tetragonal Pd2AuAl (space group P4/mmm, no. 123)
functional: PET-OMAD-S (machine-learned potential)
formation energy from the elements: -0.63 eV/atom